Calculations on MgAlB4 (P6/mmm) (2 + 2 superlattice) with DFT (PBEsol) (remark: doubtful) yield a phonon-limited resistivity along the c axis at 300 K of 6.471 μΩ-cm.